DFT results

## ZnCoPtZr in #119
TPSS results
electronic density of states near the Fermi level (within about 0.2 eV): 0.331 states/eV per atom
average vF: 4.750 10⁵ m/s
electron spin polarization in an energy window around EF: 81.00 %
largest single-site spin moment (m_max): 1.150 μ_B

## C40 VSi2 in P6222
LDA (VWN) results
electronic density of states near the Fermi level (within about 0.2 eV): 0.584 states/eV per atom

## V5Ta2 in #139, fixed Ta2Nb5 cell
HSE06 results
electronic density of states near the Fermi level (within about 0.2 eV): 1.265 states/eV per atom

## CoY2Ge3 in #8
HSE06 results
electronic density of states near the Fermi level (within about 0.2 eV): 0.387 states/eV per atom

## B2 ZrCo
r2SCAN+SOC results
remark: not the ground state
electronic density of states near the Fermi level (within about 0.2 eV): 0.552 states/eV per atom
largest single-site spin moment (m_max): 1.484 μ_B
maximum absolute m_orb over all atomic sites: 0.050 μ_B

## ordered Zr0.5Ti0.5NiGe2 in #99
PBEsol results
electronic density of states near the Fermi level (within about 0.2 eV): 0.689 states/eV per atom
GH: 76.25 GPa
Hill-averaged Young's modulus: 192.5 GPa
single-crystal elastic constant C11: 222.7 GPa
single-crystal elastic constant C12: 87.02 GPa
single-crystal elastic constant C13: 100.0 GPa

## Ga2InAsSb2 in #156, under biaxial strain of -3% in the (10-10) plane
r2SCAN results
electronic density of states near the Fermi level (within about 0.2 eV): 0.042 states/eV per atom
total energy per atom referenced to zero strain: 17.85 meV per atom
average in-plane stress (tensile positive): -3.425 GPa

## ZnZr3 in Pmm2
LDA (VWN) results
remark: doubtful: the average over energy may be far from the value at the Fermi level itself, and can even change the other way
electronic density of states near the Fermi level (within about 0.2 eV): 1.099 states/eV per atom

## PtTe2 in P-3m1
HSEsol results
electronic density of states near the Fermi level (within about 0.2 eV): 0.310 states/eV per atom
average vF: 5.729 10⁵ m/s

## SnSTe in #186
HSE06+D3(BJ) results
electronic density of states near the Fermi level (within about 0.2 eV): 0.103 states/eV per atom

## ZnAu4 in #139
r2SCAN results
electronic density of states near the Fermi level (within about 0.2 eV): 0.264 states/eV per atom
free-carrier plasma energy averaged over all directions: 8.414 eV
in-plane Drude plasma frequency: 8.521 eV
unscreened plasma frequency along c: 8.194 eV
bulk resistivity × MFP, directional mean: 9.093 10⁻¹⁶ Ω m²
ρλ figure of merit for basal-plane transport: 8.645 10⁻¹⁶ Ω m²

## Ga3Ag2Ba in #191
LDA results
remark: doubtful
electronic density of states near the Fermi level (within about 0.2 eV): 0.380 states/eV per atom